Calculated properties

crystal	case	functional	remark	result
In-doped SrZrO₃ perovskite with 1 In on Zr sites and 1 interstitial hydrogen per 8 f.u.	lowest arrangement found, stress-free, space group P1, pseudocubic axes a ≤ b ≤ c	r²SCAN+rVV10	not checked against measurements; includes local shifts around the defects	average a-axis polar displacement of zirconium atoms 0.008 Å; mean polar off-centring of zirconium along the b axis 0.005 Å; mean Zr polar displacement along the c axis 0.022 Å
perovskite BaZrO₃ with 2 substitutional Al_Zr and 1 V_O in 8 formula units	lowest arrangement found, stress-free, space group Amm2, pseudocubic axes a ≤ b ≤ c	r²SCAN+rVV10	not checked against measurements; its symmetry isn't settled; includes local shifts around the defects	average a-axis polar displacement of zirconium atoms 0.000 Å; mean polar off-centring of zirconium along the b axis 0.000 Å; mean Zr polar displacement along the c axis 0.000 Å; ionic polarization P_ion (nominal charges) 0.0 μC/cm²